Calculated properties

With r2SCAN+rVV10, we obtain for AgRbTe (P6₃/mmc, hexagonal) a ΔE (half-Heusler) of 250 meV/atom.
With r2SCAN+rVV10, we obtain for MgNaAs (P4/nmm, tetragonal) a ΔE (half-Heusler) of 82 meV/atom.